Computed values

[optB86b-vdW] parallel bilayer of CdBr2 in AbC CaB stacking, stacking notation starts at the bottom, capitals mark anions (remark: not checked against measurements; sensitive to the choice of valence shells): energy relative to AbC AbC stacking = 66.96 meV per unit cell, interlayer spacing between the facing atomic planes = 3.801 Å
[rev-vdW-DF2] bilayer of BiTeBr (Br-Bi-Te from the bottom) on BiTeBr (Te-Bi-Br from the bottom) in AbC CaB stacking, stacking notation starts at the bottom, capitals mark anions (remark: not checked against measurements; sensitive to the choice of valence shells): energy relative to AbC AbC stacking = 78.74 meV per unit cell, interlayer spacing between the facing atomic planes = 3.721 Å
[optB86b-vdW] a bilayer of SnSSe (S-Sn-Se from the bottom) on SnSe2 in AbC BcA stacking, sites lettered from the bottom, anions in capitals, strained to a common lattice (remark: not checked against measurements; sensitive to the choice of valence shells): energy relative to AbC AbC stacking = 31.15 meV per unit cell, interlayer spacing between the facing atomic planes = 3.073 Å
[LDA] parallel MgCl₂/ZrS₂ bilayer (MgCl₂ on top) halfway between AbC AbC and AbC BcA stacking, stacking notation starts at the bottom, capitals mark anions, common in-plane lattice imposed on the layers (remark: not checked against measurements): energy relative to AbC AbC stacking = 16.46 meV per unit cell, interlayer spacing between the facing atomic planes = 3.050 Å, electrostatic potential step (vacuum above minus below) = 115.5 mV
[RPA@PBEsol on r2SCAN+rVV10 geometries] parallel CdCl₂/SnSe₂ bilayer (CdCl₂ on top) halfway between AbC AbC and AbC BcA stacking, stacking notation starts at the bottom, capitals mark anions, common in-plane lattice imposed on the layers (remark: not checked against measurements; sensitive to the layer spacing, which this method didn't relax): energy relative to AbC AbC stacking = 9.97 meV per unit cell